DFT results

1. BaLa2GeSe2 (P-3m1): HSE06 hybrid DFT heat of formation -1.8 eV atom⁻¹
2. (110) Al₃BS₆ surface (No. 7): r2SCAN meta-GGA (remark: may be polar) surface energy γ 0.5 J/m²
3. Sr4HgMn2O9 (P321), temperature: 300: Boltzmann equation in PET-OMat, on a structure that the potential relaxed and DFT didn't mean phonon thermal conductivity κ_ph at 300 K from the Peierls-Boltzmann equation with a learned interatomic potential 1.38 W/m-K, highest principal lattice thermal conductivity at 300 K from the Peierls–Boltzmann equation with a machine-learned force field 2.24 W/m-K, lowest directional lattice thermal conductivity at 300 K from the Boltzmann transport equation with a machine-learning interatomic potential 0.95 W/m-K, κ_L anisotropy (max/min) at 300 K from the phonon BTE with an ML potential 2.35, average isotopically pure lattice thermal conductivity at 300 K (BTE, machine-learning potential) 1.39 W/m-K, phonon ⟨Γ/ω⟩ at 300 K (MLIP, BTE) 3.80 %
4. SrWO₄ (No. 14), temperature: 300: Boltzmann equation in r2SCAN+U κ_l,avg at T = 300 K from r²SCAN+U 1.16 W/m-K, lattice thermal conductivity along the least conductive direction at 300 K (BTE, r2SCAN+U) 0.89 W/m-K, ratio of maximum to minimum directional lattice thermal conductivity at 300 K from the Boltzmann transport equation with r2SCAN+U 1.50, r2SCAN+U average phonon linewidth-to-frequency ratio at 300 K 3.8 %, wave-like tunneling fraction of the lattice thermal conductivity at 300 K from the Boltzmann transport equation with r2SCAN+U 43.34 %; vs experiment: SrWO4 (I41/a): thermal conductivity = 3 W/(m K) (single crystal, 298 K)
5. (0001) HgTiSe₂ surface (No. 164): r2SCAN+rVV10 E_vac − E_F 5.5 eV
6. (110) ordered Mg₂Ge₀.₅Si₀.₅ surface (No. 65): r2SCAN meta-GGA surface energy γ 0.7 J/m²
7. (100) LiVO₃ surface (No. 60): r2SCAN meta-GGA (remark: perhaps lowered by a distortion) surface energy γ 0.5 J/m²
8. ScSbO₄ (No. 109), temperature: 300: r2SCAN meta-GGA maximum directional lattice thermal conductivity at 300 K from the Boltzmann transport equation with r2SCAN 22.06 W/m-K, average lattice thermal conductivity κ_L at 300 K without isotope scattering (Boltzmann transport equation, r2SCAN) 19.63 W/m-K, four-phonon scattering rate of heat-carrying phonons normalized to their total rate at 300 K (Boltzmann equation, r2SCAN functional) 2.9 %, mean free path above which phonons carry half of the heat at 300 K (Boltzmann transport, r²SCAN) 73.4 nm, κ_ph,a (300 K, r2SCAN BTE) 18.31 W/m-K, BTE-calculated b-direction phonon thermal conductivity κ_ph at 300 K in r2SCAN 18.31 W/m-K
9. In₄PbBi₃ (No. 99): r2SCAN+rVV10 V/N 30 Å3/atom
10. monoclinic WO₂: HSE06 hybrid DFT density 10.86 g/cm³, energy relative to the most stable decomposition products 29 meV per atom; vs experiment: density = 10.82 g/cm³ (MoO2 type, monoclinic, X-ray)
11. BeGa2O4 (R-3), temperature: 300: r2SCAN meta-GGA maximum directional lattice thermal conductivity at 300 K from the Boltzmann transport equation with r2SCAN 19.45 W/m-K, average lattice thermal conductivity κ_L at 300 K without isotope scattering (Boltzmann transport equation, r2SCAN) 14.38 W/m-K, four-phonon scattering rate of heat-carrying phonons normalized to their total rate at 300 K (Boltzmann equation, r2SCAN functional) 4.5 %, mean free path above which phonons carry half of the heat at 300 K (Boltzmann transport, r²SCAN) 109.4 nm, κ_ph,a (300 K, r2SCAN BTE) 11.63 W/m-K, BTE-calculated b-direction phonon thermal conductivity κ_ph at 300 K in r2SCAN 11.63 W/m-K
12. TlCaF₃ (No. 161): HSEsol magnetic moment per atom 0.0 μ_B/atom
13. Zr2InN (P63/mmc): anisotropic Eliashberg theory in r2SCAN Tc within anisotropic Migdal-Eliashberg theory at the r2SCAN level 0.6 K
14. CuBSe₂ (No. 115): r2SCAN meta-GGA shear modulus of elasticity 51 GPa, Young's modulus 129 GPa
15. GaS (No. 12): HSE06+D3 magnetic moment per atom 0.0 μ_B/atom
16. AgLa3GeSe3S4 (P63), temperature: 300: Boltzmann equation in PET-MAD, on a structure that the potential relaxed and DFT didn't mean phonon thermal conductivity κ_ph at 300 K from the Peierls-Boltzmann equation with a learned interatomic potential 1.30 W/m-K, highest principal lattice thermal conductivity at 300 K from the Peierls–Boltzmann equation with a machine-learned force field 1.84 W/m-K, lowest directional lattice thermal conductivity at 300 K from the Boltzmann transport equation with a machine-learning interatomic potential 1.03 W/m-K, κ_L anisotropy (max/min) at 300 K from the phonon BTE with an ML potential 1.80, average isotopically pure lattice thermal conductivity at 300 K (BTE, machine-learning potential) 1.31 W/m-K, phonon ⟨Γ/ω⟩ at 300 K (MLIP, BTE) 2.10 %
17. TiCo₄Be₃ (No. 229): r2SCAN meta-GGA shear modulus of elasticity 117 GPa, Young's modulus 295 GPa
18. (210) Pt₃O₄ surface (No. 223): r2SCAN meta-GGA surface energy γ 1.7 J/m²
19. BaTa₂O₆ (No. 225): r2SCAN meta-GGA high-frequency dielectric constant 5.03, lowest zone-center optical phonon frequency 58 cm⁻¹, highest optical phonon frequency for q → 0 including the nonanalytic term 928 cm⁻¹, average polar-mode frequency ⟨ω⟩ 62 cm⁻¹
20. Sr₂SbI (No. 166): r2SCAN+rVV10 density 4.48 g/cm³, energy relative to the most stable decomposition products 9 meV per atom, cohesive energy (E_coh) 3.61 eV atom⁻¹
21. Sr₂EuMgSi₂O₈ (No. 14), temperature: 300: Boltzmann equation in r2SCAN (remark: without scattering by spins) average κ_L (r2SCAN, 300 K) 1.47 W/m-K, smallest principal value of the lattice thermal conductivity tensor at 300 K from the Boltzmann transport equation with r²SCAN 1.40 W/m-K, κ_ph anisotropy ratio (max/min, 300 K, r2SCAN-BTE) 1.11
22. La₂YTa₂SbO₁₂ (No. 15): HSEsol heat of formation -3.1 eV atom⁻¹
23. V₂W₂O₁₁ (No. 19): r2SCAN+U shear modulus of elasticity 51 GPa, Young's modulus 112 GPa
24. (061) TaW₂B surface (No. 63): r2SCAN meta-GGA surface energy γ 3.7 J/m²